Simulation summary

Within r2SCAN+U+rVV10 shifted to the HSE06 gap, BaCl$_6$CrK in P$\bar{3}$1c is found to have a refractive index at long wavelengths of 1.73, an electronic permittivity of 2.98, a refractive index at 589 nm of 1.76, a birefringence at long wavelengths of 0.026, a birefringence at 589 nm of 0.027 and a Abbe number of 28. MgMn$_5$Se$_6$ in C2/m was studied in r2SCAN shifted to the HSE06 gap, where its refractive index at long wavelengths equals 2.77, its electronic permittivity equals 7.68, its refractive index at 589 nm equals 3.01, its birefringence at long wavelengths equals 0.034, its birefringence at 589 nm equals 0.077 and its onset of direct absorption at 1 per μm equals 2.79 eV. La6CmO12 in R-3 was studied in r2SCAN shifted to the HSE06 gap, where its refractive index at long wavelengths equals 2.20, its electronic permittivity equals 4.86, its refractive index at 589 nm equals 2.45, its birefringence at long wavelengths equals 0.028, its birefringence at 589 nm equals 0.095 and its onset of direct absorption at 1 per μm equals 1.90 eV. Within r2SCAN+U shifted to the HSE06 gap, Sr2La2MgMnO8 in P4/mmm is found to have a refractive index at long wavelengths of 2.18, an electronic permittivity of 4.76, a refractive index at 589 nm of 2.34, a birefringence at long wavelengths of 0.048, a birefringence at 589 nm of 0.023 and an onset of direct absorption at 1 per μm of 2.35 eV. GaInSe$_3$ in Cmc2$_1$ was studied in r2SCAN+rVV10 shifted to the HSE06 gap, where its refractive index at long wavelengths equals 2.75, its electronic permittivity equals 7.59, its refractive index at 589 nm equals 3.15, its birefringence at long wavelengths equals 0.103, its birefringence at 589 nm equals 0.086 and its onset of direct absorption at 1 per μm equals 2.02 eV. Within r2SCAN shifted to the HSE06 gap, Dy2GeTaN5 in Cmc21 is found to have a refractive index at long wavelengths of 2.83, an electronic permittivity of 8.03, a refractive index at 589 nm of 3.06, a birefringence at long wavelengths of 0.266, a birefringence at 589 nm of 0.234 and an onset of direct absorption at 1 per μm of 1.62 eV. Within r2SCAN shifted to the HSE06 gap, F$_2$Sr$_2$Te$_2$Zn in P$\bar{4}$m2 is found to have a refractive index at long wavelengths of 2.31, an electronic permittivity of 5.33, a refractive index at 589 nm of 2.46, a birefringence at long wavelengths of 0.096, a birefringence at 589 nm of 0.143 and an onset of direct absorption at 1 per μm of 2.85 eV. Within r2SCAN+rVV10 shifted to the HSE06 gap, Br$_6$HgPaSr in P$\bar{3}$1c is found to have a refractive index at long wavelengths of 1.79, an electronic permittivity of 3.22, a refractive index at 589 nm of 1.84, a birefringence at long wavelengths of 0.007, a birefringence at 589 nm of 0.007 and an onset of direct absorption at 1 per μm of 3.38 eV. Within r2SCAN shifted to the HSE06 gap, MnS$_2$ in P2$_1$/c is found to have a refractive index at long wavelengths of 4.09, an electronic permittivity of 16.7, a refractive index at 589 nm of 5.04, a birefringence at long wavelengths of 0.313, a birefringence at 589 nm of 1.139 and an onset of direct absorption at 1 per μm of 1.70 eV. Measurements on MnS2 (hauerite, Pa-3) find a refractive index of 2.69 (at 671 nm). Measurements on MnS2 (hauerite, pyrite type, Pa-3) find an electronic permittivity of 6.139 (infrared spectrum). Within r2SCAN+rVV10 shifted to the HSE06 gap, Cd(CH$_4$N$_2$S)$_2$(SCN)$_2$·2H$_2$O in P$\bar{1}$ is found to have a refractive index at long wavelengths of 1.83, an electronic permittivity of 3.36, a refractive index at 589 nm of 1.88, a birefringence at long wavelengths of 0.356, a birefringence at 589 nm of 0.392 and a Abbe number of 26. AuPSe in Pca2$_1$ was studied in r2SCAN+rVV10 shifted to the HSE06 gap, where its refractive index at long wavelengths equals 3.91, its electronic permittivity equals 15.3, its refractive index at 589 nm equals 5.21, its birefringence at long wavelengths equals 1.234, its birefringence at 589 nm equals 2.653 and its onset of direct absorption at 1 per μm equals 1.15 eV. Within r2SCAN+rVV10 shifted to the HSE06 gap, AgCl$_6$RbTe in P312 is found to have a refractive index at long wavelengths of 1.92, an electronic permittivity of 3.67, a refractive index at 589 nm of 2.00, a birefringence at long wavelengths of 0.047, a birefringence at 589 nm of 0.064 and a Abbe number of 15. C$_8$H$_9$NS in P2$_1$/c was studied in r2SCAN+rVV10 shifted to the HSE06 gap, where its refractive index at long wavelengths equals 1.83, its electronic permittivity equals 3.35, its refractive index at 589 nm equals 1.89, its birefringence at long wavelengths equals 0.138, its birefringence at 589 nm equals 0.154 and its Abbe number equals 21. C$_2$H$_6$Cl$_3$O$_2$Ta in P$\bar{1}$ was studied in r2SCAN+rVV10 shifted to the HSE06 gap, where its refractive index at long wavelengths equals 1.82, its electronic permittivity equals 3.30, its refractive index at 589 nm equals 1.86, its birefringence at long wavelengths equals 0.115, its birefringence at 589 nm equals 0.135 and its Abbe number equals 24. Within r2SCAN shifted to the HSE06 gap, IrSeSn in P2$_1$/c is found to have a refractive index at long wavelengths of 4.12, an electronic permittivity of 17.0, a refractive index at 589 nm of 4.80, a birefringence at long wavelengths of 0.106, a birefringence at 589 nm of 0.705 and an onset of direct absorption at 1 per μm of 1.39 eV. Within r2SCAN+rVV10 shifted to the HSE06 gap, FrLiZnTe2 in I-4m2 is found to have a refractive index at long wavelengths of 2.41, an electronic permittivity of 5.80, a refractive index at 589 nm of 2.62, a birefringence at long wavelengths of 0.053, a birefringence at 589 nm of 0.086 and an onset of direct absorption at 1 per μm of 2.38 eV. Cm2TeS2 in P-3m1 was studied in r2SCAN+rVV10 shifted to the HSE06 gap, where its refractive index at long wavelengths equals 2.76, its electronic permittivity equals 7.61, its refractive index at 589 nm equals 3.03, its birefringence at long wavelengths equals 0.031, its birefringence at 589 nm equals 0.055 and its onset of direct absorption at 1 per μm equals 2.72 eV. RbReO4 in I41/a was studied in r2SCAN shifted to the HSE06 gap, where its refractive index at long wavelengths equals 1.79, its electronic permittivity equals 3.21, its refractive index at 589 nm equals 1.83, its birefringence at long wavelengths equals 0.004, its birefringence at 589 nm equals 0.004 and its Abbe number equals 32. Within r2SCAN+rVV10 shifted to the HSE06 gap, CeRbS$_3$Zn in Cmcm is found to have a refractive index at long wavelengths of 2.01, an electronic permittivity of 4.03, a refractive index at 589 nm of 2.06, a birefringence at long wavelengths of 0.105, a birefringence at 589 nm of 0.119 and a Abbe number of 28. Within r2SCAN+rVV10 shifted to the HSE06 gap, CeTe$_3$TlZn in Cmcm is found to have a refractive index at long wavelengths of 2.72, an electronic permittivity of 7.40, a refractive index at 589 nm of 2.95, a birefringence at long wavelengths of 0.103, a birefringence at 589 nm of 0.138 and an onset of direct absorption at 1 per μm of 2.85 eV. Within r2SCAN shifted to the HSE06 gap, K2TiMo3O12 in R-3m is found to have a refractive index at long wavelengths of 2.38, an electronic permittivity of 5.67, a refractive index at 589 nm of 2.57, a birefringence at long wavelengths of 0.062, a birefringence at 589 nm of 0.060 and a Abbe number of 9.3. Within r2SCAN shifted to the HSE06 gap, NaSr₂DyF₈ in I-4m2 is found to have a refractive index at long wavelengths of 1.46, an electronic permittivity of 2.13, a refractive index at 589 nm of 1.47, a birefringence at long wavelengths of 0.002, a birefringence at 589 nm of 0.002 and a Abbe number of 100. Within r2SCAN+U shifted to the HSE06 gap, F$_9$Fe$_3$Tl in Amm2 is found to have a refractive index at long wavelengths of 1.66, an electronic permittivity of 2.75, a refractive index at 589 nm of 1.73, a birefringence at long wavelengths of 0.052, a birefringence at 589 nm of 0.099 and an onset of direct absorption at 1 per μm of 1.29 eV. Within r2SCAN shifted to the HSE06 gap + SOC, Bi$_2$Cs$_3$In in Ibam is found to have a refractive index at long wavelengths of 3.22, an electronic permittivity of 10.4, a refractive index at 589 nm of 3.05, a birefringence at long wavelengths of 0.354, a birefringence at 589 nm of 0.461 and an onset of direct absorption at 1 per μm of 0.51 eV. Within r2SCAN shifted to the HSE06 gap + SOC, O$_5$Sr$_2$U in P2$_1$/c is found to have a refractive index at long wavelengths of 1.91, an electronic permittivity of 3.64, a refractive index at 589 nm of 1.95, a birefringence at long wavelengths of 0.084, a birefringence at 589 nm of 0.085 and a Abbe number of 32. Within r2SCAN+rVV10 shifted to the HSE06 gap, Cs$_2$GeOSSe in C2/m is found to have a refractive index at long wavelengths of 1.88, an electronic permittivity of 3.55, a refractive index at 589 nm of 1.94, a birefringence at long wavelengths of 0.219, a birefringence at 589 nm of 0.258 and a Abbe number of 22. Within r2SCAN shifted to the HSE06 gap, RbGa3(SeO3)2F6 in P63mc is found to have a refractive index at long wavelengths of 1.62, an electronic permittivity of 2.62, a refractive index at 589 nm of 1.64, a birefringence at long wavelengths of 0.072, a birefringence at 589 nm of 0.077 and a Abbe number of 53. Ba$_2$HfS$_5$Zn in Cmc2$_1$ was studied in r2SCAN+rVV10 shifted to the HSE06 gap, where its refractive index at long wavelengths equals 2.40, its electronic permittivity equals 5.76, its refractive index at 589 nm equals 2.56, its birefringence at long wavelengths equals 0.133, its birefringence at 589 nm equals 0.195 and its onset of direct absorption at 1 per μm equals 2.41 eV. Within r2SCAN+rVV10 shifted to the HSE06 gap, Br$_4$K$_2$Zn in P2$_1$ is found to have a refractive index at long wavelengths of 1.72, an electronic permittivity of 2.95, a refractive index at 589 nm of 1.75, a birefringence at long wavelengths of 0.010, a birefringence at 589 nm of 0.010 and a Abbe number of 35. NpPt$_3$Rb$_2$S$_6$ in Fmmm was studied in r2SCAN+rVV10 shifted to the HSE06 gap, where its refractive index at long wavelengths equals 2.60, its electronic permittivity equals 6.74, its refractive index at 589 nm equals 3.03, its birefringence at long wavelengths equals 0.301, its birefringence at 589 nm equals 0.740 and its onset of direct absorption at 1 per μm equals 2.15 eV. Within r2SCAN shifted to the HSE06 gap, CuS$_3$ScSr in P2$_1$/m is found to have a refractive index at long wavelengths of 2.49, an electronic permittivity of 6.19, a refractive index at 589 nm of 2.70, a birefringence at long wavelengths of 0.172, a birefringence at 589 nm of 0.293 and an onset of direct absorption at 1 per μm of 2.34 eV. Within r2SCAN+rVV10 shifted to the HSE06 gap, P$_4$S$_{13}$V$_2$ in P$\bar{1}$ is found to have a refractive index at long wavelengths of 2.30, an electronic permittivity of 5.28, a refractive index at 589 nm of 2.44, a birefringence at long wavelengths of 0.237, a birefringence at 589 nm of 0.336 and an onset of direct absorption at 1 per μm of 2.40 eV.